| Crystal | Symmetry | System | Theory | Remark | Result |
|---|---|---|---|---|---|
| gaseous BEt | - | - | ωB97M-V//PBE0-D3(BJ) | - | ground-state spin multiplicity 1 |
| amorphous InZnO_x (In/Zn = 1/1) | - | O atom (bonded to 3 In; 3.80 Å from the defect) at an O vacancy holding two H (charge 0; as two H on metals; the missing O was bonded to 4 In; nearest metals In at 2.1 Å, In at 2.2 Å, In at 2.2 Å, In at 2.3 Å and Zn at 3.5 Å) | HSE06 on r²SCAN geometries | such values missed their lab check; a learned potential made the glass | quadrupole coupling C_Q of ¹⁷O 4.64 MHz |
| hydroxylated monoclinic ZrO$_{2}$ (-111) facet with 4.5 μ-OH groups per nm² | - | surface Zr atom (bonded to 6 O; 1.8 Å below the adsorbate-free surface's top heavy atom) beside reacted HfCp(NMe2)3 (turned into C11H24HfN3 (with H from the slab, on O)), coverage 0.75 per nm² | r²SCAN ΔSCF on r²SCAN+rVV10 geometries | its lab check passed, but had no case like this; its calibration, in a metal, may not carry over; other products may be lower; less sure, as electrons probably drifted into a level that the hole pulls down; less sure for a transition metal in a compound | core-level Zr 3d5/2 binding energy (from the vacuum level of the adsorbate-free surface, calibrated to one measured line) 186.12 eV |
| tetragonal P42/nmc phase of ZrO$_{2}$ with 6.25% Ge on cation sites, the dopants filling neighbouring cation planes one after another, planes normal to the polar phase's b axis | - | stress-free, Zr30Ge2O64 cell | r²SCAN+rVV10 | - | volume per cation site 33.29 Å³ |
| an isolated pair of neutral Mo and Cs atoms | - | lowest electronic state found, relative to the separate atoms | scalar-relativistic Hartree-Fock | not checked against measurements | interaction energy (0.35 Å apart) 8748.6 eV; interaction energy (0.4 Å apart) 6032.6 eV; interaction energy (0.45 Å apart) 4354.6 eV; interaction energy (0.5 Å apart) 3243.3 eV; interaction energy (0.6 Å apart) 1866.1 eV; interaction energy (0.7 Å apart) 1088.6 eV |
| Ca and Hf co-doped wurtzite AlN (25% and 25% of cation sites, respectively) | - | stress-free, one quasi-random Al24Ca12Hf12N48 cell | r²SCAN+rVV10 | - | static permittivity perpendicular to c (at fixed strain) 10.41; static permittivity along c (at fixed strain) 14.22 |
| Ca and Nb co-doped wurtzite GaN (16.7% and 8.33% of cation sites, respectively) | - | stress-free, one quasi-random Ga36Ca8Nb4N48 cell | hybrid DFT (HSE06) | not checked against measurements | electromechanical coupling kt² 3.1 % |
| gas-phase abstraction Ru(chd)(CO)3 + NH2 → Ru(cyclo[CH2CHCHCHCHCH])(CO)3 + NH3 | - | chd: 1,3-cyclohexadiene | ωB97M-V//ωB97X-D3(BJ) | - | Eckart tunneling factor at the highest transition state (100 °C) 3.4; Eckart tunneling factor at the highest transition state (200 °C) 2.2; Eckart tunneling factor at the highest transition state (300 °C) 1.7; Eckart tunneling factor at the highest transition state (400 °C) 1.5 |
| Ni(CH$_{2}$CHCH$_{2}$)$_{2}$ + HCl → Ni(CH$_{2}$CHCH$_{2}$)Cl + CH$_{3}$CHCH$_{2}$ (gas-phase protonolysis) | - | - | PBE0-D3(BJ)//ωB97X-D3(BJ) | the same calculation in ωB97M-V missed its lab check on activation energies | activation enthalpy at 298 K (from separated reactants, singlet path) 26.8 kJ/mol |
| extra In atom in borosilicate glass with four B to 15 Si | - | mean over cells' lowest sites | r²SCAN+rVV10 on r²SCAN geometries | not checked against measurements; the glass is a bond-switching model | transition level above valence band (+1/0) 4.69 eV |
| dissociation of [Au(NH$_{3}$)(H$_{2}$O)$_{3}$]³⁺ into [Au(NH$_{3}$)(OH)(H$_{2}$O)$_{2}$]²⁺ and H⁺ in water | - | - | ωB97M-V/C-PCM//B3LYP-D4 with no outer waters and a literature proton hydration energy | the same calculation in ωB97M-V/SMD missed its lab check | pKa at 25 °C -28.0 |
| β-Ga2O3 | C2/m | Ni on Ga's site, charge 0, spin 1/2, on the Ga site with 6 O at a mean 2.00 Å, about C1 symmetry, nucleus: Ni with 6 O at 1.89 to 2.12 Å, part of the defect and with the most spin | hybrid DFT (HSE06) | - | net spin on the atom (in its Voronoi cell) 0.901 electrons; net s spin on the atom (in its PAW sphere) 0.004 electrons; net p spin on the atom (in its PAW sphere) 0.001 electrons; net d spin on the atom (in its PAW sphere) 0.888 electrons |
| Nb$_{2}$B$_{3}$ | Cmcm, orthorhombic | (110) top surface, current along [001], single crystal with fully diffuse surfaces | r²SCAN + a Boltzmann size-effect model | not checked against measurements; its bulk resistivity comes from a calculation that missed its lab check | square-wire resistivity at 295 K (5 nm wide) 23.7 μΩ cm; square-wire resistivity at 295 K (10 nm wide) 16.2 μΩ cm; square-wire resistivity at 295 K (20 nm wide) 12.3 μΩ cm |
| gas-phase dissociative electron attachment e⁻ + PH2Et → PHEt⁻ + H | - | - | PBE0-D3(BJ)//ωB97X-D3(BJ) | not checked against measurements | thermochemical threshold energy at 0 K 2.44 eV |
| amorphous GaZnO_x (Ga/Zn = 2/1) | - | O atom (of those within 4 Å) whose 1s level changes most at interstitial H (charge -1) | HSE06 ΔSCF on r²SCAN geometries | not checked against measurements; a learned potential made the glass; most sites include a lasting rearrangement of the glass; most sites probably have a lower form | scatter (1σ) of the core-level O 1s binding-energy shift (over 6 sites) 0.62 eV |
| amorphous multicomponent oxide with In, Ga and Zn cations in a mole ratio of 2:1:1 | - | Ga atom (with a share of the trapped electrons; neighbours O at 1.83, 1.87 and 1.89 Å; nearest metal In at 2.62 Å; 4.23 Å from the defect) at interstitial H (charge -1; as a hydroxyl; nearest metals In at 2.8 Å, In at 2.8 Å, In at 2.9 Å, In at 3.0 Å and In at 3.1 Å) | r²SCAN ΔSCF | not checked against measurements; a learned potential made the glass; it may ionize in a larger cell; metals trap two of the electrons, and in HSE06 such forms are almost never as stable as charge +1; includes a lasting rearrangement of the glass; without the cell's charged background, about 0.2 eV higher per unit of positive charge | core-level Ga 2p binding-energy shift (relative to its element's mean in the defect-free film) -0.78 eV |
| m-HfO$_{2}$ | - | Mg$_{\mathrm{Hf}}$ center, charge -2, no free-carrier scattering, 1e20 defects/cm³, averaged over directions | PBEsol (partly with r²SCAN force constants) + T-matrix and Boltzmann transport | the same calculation in r2SCAN missed its lab check on dopants that give free carriers; the defect's scattering is probably a little low; the host's anharmonic force constants fit less well than usual | reduction of the lattice thermal conductivity at 300 K 17 %; added thermal resistivity at 300 K 15 m K/kW |
| NiSi | Pnma, orthorhombic | random distribution of Si on the Ni sublattice, 12.0 per 100 lattice sites, or 24% of the Ni sites | LDA on PBEsol geometries | many defects may have changed form on relaxing; a cell changed shape, which a film might not allow | density of states at the Fermi level 0.35 states/(eV atom) |
| isolated system of one neutral sodium atom and one neutral palladium atom | - | lowest electronic state found, head-on collision, by centre-of-mass energy | scalar-relativistic PBE0 | not checked against measurements | distance of closest approach (at 1 eV) 1.879 Å; distance of closest approach (at 3 eV) 1.712 Å; distance of closest approach (at 10 eV) 1.464 Å; distance of closest approach (at 30 eV) 1.226 Å; distance of closest approach (at 100 eV) 0.960 Å; distance of closest approach (at 300 eV) 0.720 Å |
| gas-phase reaction SnMe3(NHMe) → SnMe3 + NHMe | - | - | a collision-limit estimate on ωB97M(2)//PBE0-D3(BJ) | not checked against measurements | log10 of an upper bound on the high-pressure rate constant in s⁻¹ (200 °C) -14.2; log10 of an upper bound on the high-pressure rate constant in s⁻¹ (300 °C) -8.5; log10 of an upper bound on the high-pressure rate constant in s⁻¹ (400 °C) -4.5 |
| gas-phase reaction SnEt4 + H2O → SnEt3(OH) + C2H6 | - | - | PBE0-D3(BJ) | not checked against measurements | reaction enthalpy at 298 K -50.0 kJ/mol; reaction entropy at 298 K and 1 bar 26 J/(mol K) |
| Cu | Fm-3m, cubic | pair of boron and nitrogen interstitials, 108-site supercell, 1.37 Å apart, sharing 3 host neighbours, B beside 6 Cu, N beside 4 Cu | PBEsol on rescaled r²SCAN geometries | not checked against measurements; the lone B has another site of nearly the same energy | binding energy (positive if they attract) 0.271 eV |
| B-doped wurtzite Al$_{0.67}$Sc$_{0.33}$N with B on 16.7% of cation sites | - | (0001) film at -1% biaxial strain, one quasi-random Al24Sc16B8N48 cell | r²SCAN+rVV10 | - | density 3.414 g/cm³; effective polar phonon frequency (perpendicular to c) 593 cm-1; effective polar phonon frequency (along c) 445 cm-1 |
| hydrogenated amorphous silicon (a-Si:H) containing 10% hydrogen (H$_{12}$Si$_{108}$ supercell) | - | one CO2 molecule | transition-state theory on r²SCAN+rVV10 | not checked against measurements; a learned potential made the glass; for the intact gas, which may also react with the glass; may be too low, as a cell with no path isn't counted; uncertain by an order of magnitude or more; a real film may be far more permeable | log10 of the permeability in mol/(m s Pa) (dilute gas, 25 °C, median from one cell) -40.9; log10 of the permeability in mol/(m s Pa) (dilute gas, 200 °C, median from one cell) -31.7; log10 of the permeability in mol/(m s Pa) (dilute gas, 400 °C, median from one cell) -26.9 |